First-principles data

| compound | symmetry | system | functional | result |
|---|---|---|---|---|
| CsNO2 | P3121 | - | r2SCAN | dω_max/dP 5.7 cm-1/GPa; Grueneisen coefficient of the highest-lying vibrational mode 0.08; lowest mode Grüneisen constant from 50 cm-1 upwards 0.06; K 19 GPa |
| Sr$_4$Sb$_6$O$_{19}$ | I23 | - | r2SCAN | frequency of the strongest IR mode 662 cm⁻¹; I$_{IR}$ of the strongest band 4520 km/mol; total intensity of the IR-active modes 19200 km/mol; highest polar longitudinal optical phonon frequency 777 cm⁻¹ |
| In$_2$SnO$_5$ | Cmcm | - | r2SCAN | static k value 10.3 |
| MgHg$_2$Se$_3$ | Imm2 | p-type conduction | HSE06 with spin–orbit coupling | thermoelectric power at 900 K and a carrier density of 1e+18 cm⁻³ 609 μV/K; thermoelectric power at 900 K and a carrier density of 1e+19 cm⁻³ 480 μV/K; thermoelectric power at 900 K and a carrier density of 1e+20 cm⁻³ 290 μV/K; thermoelectric power at 900 K and a carrier density of 1e+21 cm⁻³ 128 μV/K |